DFT results

| Compound | Space group | Case | Functional | Remark | Formation enthalpy [eV] |
|---|---|---|---|---|---|
| CrCuSe$_2$ | No. 160 | neutral vacant Cr site ($\mathrm{Va_{Cr}}$), 28-atom cell, μ$_i$ = μ$_i$(pure element) | PBE | doubtful: it includes the strain energy of another functional's geometry | 1.09 |
| CeCo2Si2 | I4/mmm | neutral Ce vacancy, 25-atom cell, from the pure elements | MACE-MPA-0 (machine-learned potential) | - | 4.27 |
| KCdCl3 | Pm-3m | neutral Cl vacancy, 40-atom cell, from the pure elements | PBE | doubtful | 2.13 |
| HfSTe | No. 156 | neutral vacant Te site ($\mathrm{Va_{Te}}$) (site 1 of 4), 36-atom cell, μ$_i$ = μ$_i$(pure element) | PBE+D3(BJ) | - | 2.88 |
| Sn$_2$Si$_3$Ge$_5$ | No. 119 | neutral vacant Sn site ($\mathrm{Va_{Sn}}$), 30-atom cell, μ$_i$ = μ$_i$(pure element) | SCAN | - | 2.39 |
| WN | No. 194 | neutral vacant W site ($\mathrm{Va_{W}}$) (site 2 of 2), 32-atom cell, N-rich growth conditions | PBEsol | - | -2.09 |
| rocksalt ZrN | No. 225 | neutral vacant Zr site ($\mathrm{Va_{Zr}}$), 32-atom cell, N-rich growth conditions | r2SCAN | doubtful | -0.99 |
| InAlBN3 | Cm | neutral N vacancy (site 5 of 6), 36-atom cell, from the pure elements | PET-OMat-S (machine-learned potential) | - | 3.55 |
| NbMoSe4 | P-6m2 | neutral Mo vacancy, 24-atom cell, from the pure elements | LDA | doubtful: it includes the strain energy of another functional's geometry | 5.34 |
| TiZr$_3$C$_4$ | No. 221 | neutral vacant C site ($\mathrm{Va_{C}}$) (next to 6 Zr), 32-atom cell, μ$_i$ = μ$_i$(pure element) | rSCAN | doubtful: it includes the strain energy of another functional's geometry | 1.46 |
| NbSSe | No. 187 | neutral vacant Nb site ($\mathrm{Va_{Nb}}$) (next to 6 Se), 24-atom cell, μ$_i$ = μ$_i$(pure element) | MACE-MPA-0 (machine-learned potential) | doubtful: it includes the strain energy of another functional's geometry | 4.29 |
| Sn$_2$Si$_4$C$_5$Ge | No. 8 | neutral C self-interstitial ($\mathrm{C_{i}}$), 36-atom cell, μ$_i$ = μ$_i$(pure element) | LDA | doubtful: it includes the strain energy of another functional's geometry | 3.54 |
| AuIn2Sb2 | P-1 | neutral Au-on-In antisite, 30-atom cell, from the pure elements | PBEsol | - | 0.20 |
| Hf$_8$N$_5$ | No. 115 | neutral vacant N site ($\mathrm{Va_{N}}$) (site 4 of 4), 26-atom cell, N-rich growth conditions | r2SCAN | - | 3.46 |
| TiPdSi2 | Pmn21 | neutral Ti-on-Si antisite (next to 4 Pd, 4 Si and 3 Ti), 32-atom cell, from the pure elements | PET-OMAD-S (machine-learned potential) | - | -0.27 |
| Al$_{12}$NbTa$_2$Ti | No. 47 | neutral Al-on-Ta antisite ($\mathrm{Al_{Ta}}$), 32-atom cell, μ$_i$ = μ$_i$(pure element) | SCAN | doubtful: it includes the strain energy of another functional's geometry | 2.23 |
| ZnS | No. 8 | neutral vacant S site ($\mathrm{Va_{S}}$) (site 4 of 5), 30-atom cell, Zn-rich growth conditions | PET-OMat-S (machine-learned potential) | - | 1.99 |
| Zn$_3$Mg$_2$O$_5$ | No. 44 | neutral vacant O site ($\mathrm{Va_{O}}$) (site 1 of 3), 30-atom cell, μ$_i$ = μ$_i$(pure element) | MACE-MPA-0 (machine-learned potential) | - | 5.32 |
| Sc3AlN4 | P4/mmm | neutral Sc vacancy (site 2 of 2), 32-atom cell, from the pure elements | PBEsol | - | 9.21 |
| GeSi$_2$ | No. 156 | neutral vacant Ge site ($\mathrm{Va_{Ge}}$) (next to 4 Ge), 36-atom cell, Ge-rich growth conditions | PBEsol | doubtful: it includes the strain energy of another functional's geometry | 1.91 |
| InGa6As2Sb5 | R3m | neutral As interstitial, 42-atom cell, from the pure elements | r2SCAN | - | 2.22 |
| PtCu3Al8 | C222 | neutral Cu vacancy (site 2 of 3), 36-atom cell, from the pure elements | RPBE | doubtful: it includes the strain energy of another functional's geometry | 0.80 |
| SnSi$_2$Ge$_3$ | No. 119 | neutral vacant Sn site ($\mathrm{Va_{Sn}}$), 30-atom cell, μ$_i$ = μ$_i$(pure element) | MACE-MPA-0 (machine-learned potential) | - | 0.91 |
| HfNa$_3$F$_8$ | No. 63 | neutral vacant F site ($\mathrm{Va_{F}}$) (next to 2 F and 4 Na), 24-atom cell, μ$_i$ = μ$_i$(pure element) | SevenNet-l3i5 (machine-learned potential) | - | 0.15 |
| ZrCuSi2 | P4/nmm | neutral Zr vacancy, 32-atom cell, from the pure elements | PET-OMAD-S (machine-learned potential) | - | 4.59 |
| SnPbGe2Se4 | Pm | neutral Ge vacancy (site 1 of 2), 32-atom cell, from the pure elements | rVV10 | - | 1.53 |
| Be4NiSi | F-43m | neutral Be vacancy, 24-atom cell, from the pure elements | PBE | doubtful: it includes the strain energy of another functional's geometry | 0.16 |
| In₄TeSeS₂ | P3m1 | neutral V_Te, 32-site supercell, all Δμ = 0 relative to the elemental phases | r²SCAN+rVV10 | - | 1.59 |
| M'-type TaYO$_4$ | - | neutral interstitial H ($\mathrm{H_{i}}$), 24-atom cell, μ$_i$ = μ$_i$(pure element) | PET-OMat-S (machine-learned potential) | - | 1.39 |
| TaSiC2 | R3m | neutral Ta vacancy, 28-atom cell, from the pure elements | LDA | doubtful: it includes the strain energy of another functional's geometry | 4.00 |
| WTaS$_3$Te | No. 156 | neutral W-on-S antisite ($\mathrm{W_{S}}$) (site 2 of 3), 24-atom cell, μ$_i$ = μ$_i$(pure element) | optB88-vdW | - | 4.54 |
| ZnCdSeTe | No. 160 | neutral Cd-on-Te antisite ($\mathrm{Cd_{Te}}$), 28-atom cell, μ$_i$ = μ$_i$(pure element) | PBEsol | - | 3.58 |